First-principles data

LaCN2F (Cmcm)
functional: PBEsol
mean atomic volume: 13 A^3/atom